DFT results

rhombohedral BePb3S4 (space group #166) / PET-OMAD-S (machine-learned potential) / lowest optical phonon frequency at Γ (imaginary shown as negative) -206.9 cm^-1
Zr2VNiGe2 (space group P-4m2) / LDA / lowest optical phonon frequency at Γ (imaginary shown as negative) 94.66 cm^-1
MgPb2Sn2Se5 (space group R3m) / PET-OMAD-S (machine-learned potential) / lowest optical phonon frequency at Γ (imaginary shown as negative) 34.44 cm^-1
tetragonal Ti8Ru3Ag (space group #123) / HSE06 / lowest optical phonon frequency at Γ (imaginary shown as negative) 55.73 cm^-1
Pt3Tl2SeS (space group R3m) / MACE-MPA-0 (machine-learned potential) (remark: doubtful: it relaxed to a cell whose proportions differ from the given one's by over 8%) / lowest optical phonon frequency at Γ (imaginary shown as negative) -26.27 cm^-1
monoclinic C2H6Cl2SO (space group #4), at 4 GPa / PET-MAD-S 1.6+D3(BJ) (machine-learned potential) / lowest optical phonon frequency at Γ (imaginary shown as negative) 50.97 cm^-1
cubic Na3CaYS4 (space group #215), on the lattice of Na3CaYSe4 / PBEsol / lowest optical phonon frequency at Γ (imaginary shown as negative) 86.51 cm^-1 / average electronic part of the relative permittivity 3.915 / mean long-wavelength refractive index 1.979 / birefringence (ne − no) 0.000
tetragonal Co3IrNi4 (space group #123) / MACE-MPA-0 (machine-learned potential) / lowest optical phonon frequency at Γ (imaginary shown as negative) 70.44 cm^-1
tetragonal KBiNb2O6 (space group #121) / SevenNet-l3i5 (machine-learned potential) / lowest optical phonon frequency at Γ (imaginary shown as negative) -80.45 cm^-1
monoclinic FePt2Ni8 (space group #12) / EAM (force field) / lowest optical phonon frequency at Γ (imaginary shown as negative) 89.87 cm^-1
monoclinic ordered Ta0.5Nb0.5N (space group #7) / PET-MAD-S 1.6 (machine-learned potential) / lowest optical phonon frequency at Γ (imaginary shown as negative) 162.4 cm^-1
tetragonal Ta2MnFeIr2Al2 (space group #115) / LDA / lowest optical phonon frequency at Γ (imaginary shown as negative) 107.6 cm^-1
trigonal WNb3C2N2 (space group #156) / BEEF-vdW / lowest optical phonon frequency at Γ (imaginary shown as negative) 109.5 cm^-1
rhombohedral GaB4AsSb4 (space group #160) / PET-OMAD-S (machine-learned potential) / lowest optical phonon frequency at Γ (imaginary shown as negative) 51.19 cm^-1
tetragonal CaLaMn4Ge4 (space group #123) / PET-OMat-S (machine-learned potential) / lowest optical phonon frequency at Γ (imaginary shown as negative) 84.36 cm^-1
Ni2InBi (space group P4mm) / PET-OMat-S (machine-learned potential) / lowest optical phonon frequency at Γ (imaginary shown as negative) 47.61 cm^-1
monoclinic FeNi8Ag2 (space group #12) / EAM (force field) / lowest optical phonon frequency at Γ (imaginary shown as negative) 95.45 cm^-1
Cr4MgGa (space group P4/nmm) / PBEsol (remark: not the ground state; doubtful) / lowest optical phonon frequency at Γ (imaginary shown as negative) 67.60 cm^-1
trigonal ordered In2.5Al0.5N2P (space group #156) / PET-OMat-S (machine-learned potential) / lowest optical phonon frequency at Γ (imaginary shown as negative) 29.71 cm^-1
tetragonal ordered Hf0.8Zr0.2Co (space group #123) / PET-OMat-S (machine-learned potential) / lowest optical phonon frequency at Γ (imaginary shown as negative) 40.10 cm^-1
Pb4Hf3O10 (space group I4/mmm) / MACE-MPA-0 (machine-learned potential) / lowest optical phonon frequency at Γ (imaginary shown as negative) -96.27 cm^-1
monoclinic La3Cd2Sn4 (space group #12) / PBEsol / lowest optical phonon frequency at Γ (imaginary shown as negative) 39.59 cm^-1
rhombohedral In2BiSe (space group #166) / MACE-MPA-0 (machine-learned potential) / lowest optical phonon frequency at Γ (imaginary shown as negative) 51.94 cm^-1
tetragonal V4Re (space group #87) / PET-OMat-S (machine-learned potential) / lowest optical phonon frequency at Γ (imaginary shown as negative) 173.2 cm^-1